{"compound": "a free-standing (011) film of 8 cation layers cut from monoclinic (P21/c) HfO2", "system": "with 1 × (O replaced by 2 Cl) on each face per 37 Å² cell", "method": "r²SCAN+rVV10", "remark": "the same calculation in HSE06 missed its lab check; the k-mesh can miss a band edge", "mean bulk-based ionization potential (IP) of the top and bottom surfaces [eV]": 8.77}
{"compound": "free-standing (100) slab of monoclinic (P21/c) Hf0.5Zr0.5O2 with 6 cation layers", "system": "Hf/Zr alternating plane by plane, lateral cell relaxed, areas of the unrelaxed cut, unpassivated", "method": "r²SCAN+rVV10", "remark": "not checked against measurements; the k-mesh can miss a band edge", "ionisation potential averaged over the two faces [eV]": 7.55, "EA (average of both surfaces) [eV]": 3.56, "computed bandgap (counting any surface states) [eV]": 4.0}
{"compound": "a free-standing (211) film of 5 cation layers cut from antipolar orthorhombic (Pbca) ZrO2", "system": "indexed on a 10.1 × 5.3 × 5.1 Å cell, in-plane lattice relaxed, with areas as cut, bare", "method": "one-shot HSE06 on r²SCAN+rVV10 orbitals and geometries", "remark": "this method missed its lab check; the k-mesh can miss a band edge", "mean bulk-based ionization potential (IP) of the top and bottom surfaces [eV]": 8.18}